Nb5Pd2 (space group I4/mmm) / MACE-MPA-0 (machine-learned potential) / bulk modulus: 185 GPa
Nb2Ir3Zn (space group P4/mmm) / MACE-MPA-0 (machine-learned potential) / bulk modulus: 231 GPa
BaAuCu2 (space group R-3m) / PBEsol / bulk modulus: 61 GPa
chalcopyrite BeCN2 (space group I-42d) / HSE06 / bulk modulus: 347 GPa